Simulation summary

Crystal & Space group & Functional & net magnetization [μ_B/atom] \\
\hline
NaAu(SO$_{4}$)$_{2}$ & P2$_{1}$/c & DFT-r2SCAN & 0.00 \\